1. GaBiO₃ in R3̄c, #167, constrained to the InGaO₃ lattice: GGA-PBE avg. NN distance rNN 2.025 Å, mean bond length between the Bi site and its 3 nearest neighbours 2.311 Å